First-principles data

At the HISS level, the oxygen vacancy with 2 adjacent Hf replaced by 2 Al near the interface between amorphous HfO2 and amorphous InGaZnO4 (5.7 Å into the amorphous HfO2 from interface 1) (remark: one site in one model; a lower structure may be missing; includes a wider rearrangement of the stack; a hybrid's energy for a metal is a doubtful reference; not checked against measurements) shows a passivation reaction energy (negative if exothermic) exchanging atoms with fcc Al and hcp Hf (Fermi level at mid-gap of amorphous InGaZnO4) of 6.44 eV.